Calculations on a surface Ru atom (bonded to 9 Ru, and to O of the adsorbate; 0.1 Å above the adsorbate-free surface's top heavy atom; one of 3 alike) beside intact adsorbed Hf(OiPr)4 on Ru(0001) (clean surface) (coverage 0.63 per nm²) with r2SCAN on r2SCAN+rVV10 geometries yield a Bader charge of Ru (ground state) of 0.15 e, a Bader charge of Ru (with the core hole, counting its charge) of -0.14 e and a range of the initial-state Ru 3d5/2 shifts over the like atoms (highest less lowest) of 0.06 eV.
Calculations on Ru on the C site (RuC) in hafnium carbide (Fm-3m, #225) with r2SCAN yield a Bader charge of Ru of -1.43 e, a magnetic moment of Ru of 0 μB, a relaxation volume of 15.1 Å³, a shortest Ru-Hf distance of 2.37 Å and a shortest Ru-C distance of 2.87 Å.